DFT results

| Compound | Space group | Method | K_0 [GPa] |
|---|---|---|---|
| MnTi2S6 | P-3m1 | r2SCAN+U | 28 |
| cubic antiperovskite Ca3PN | - | r2SCAN meta-GGA | 69 |
| AlHf4N3 | P6_3/mmc | DFT (PBEsol) | 206 |
| Cu6Zn2Ge | P-1 | r2SCAN meta-GGA | 139 |
| CaGa2P2 | P6_3/mmc | r2SCAN meta-GGA | 71 |
| Co2GaAl | P4/mmm | r2SCAN meta-GGA | 184 |
| Ta2Ru3Pd3 | Pmmm | DFT (PBEsol) | 274 |
| Sc4GeTe3 | I4/mmm | r2SCAN meta-GGA | 68 |
| CuCd4Se5 | I-4m2 | r2SCAN meta-GGA | 54 |
| Ca3Al | P63/m | r2SCAN meta-GGA | 22 |
| Pd5Ge | C2/m | r2SCAN meta-GGA | 170 |
| thallium gallium diselenide | I4/mcm | r2SCAN+rVV10 | 35 |
| Cu2AlBS4 | I-4 | r2SCAN+rVV10 | 107 |
| Zn3Ti2O7 | Cmc2_1 | r2SCAN meta-GGA | 171 |
| Th2Cu7Al3 | P2/m | r2SCAN meta-GGA | 124 |
| BaNiOsO6 | P312 | r2SCAN meta-GGA | 79 |
| SnP4O12 | Pbcn | r2SCAN meta-GGA | 22 |
| Y4Ir3Ge | Amm2 | r2SCAN meta-GGA | 101 |
| Ga2GeO5 | P-1 | r2SCAN meta-GGA | 157 |
| TmCoC | P4_2/mmc | r2SCAN+rVV10 | 148 |
| K2Cu3Ge5O14 | P-1 | r2SCAN+U | 62 |
| NdGaTe2 | R-3m | r2SCAN+rVV10 | 33 |
| Ac2Ag5Zn5 | Pmmm | r2SCAN meta-GGA | 78 |
| Y5S6 | C2/m | r2SCAN+rVV10 | 81 |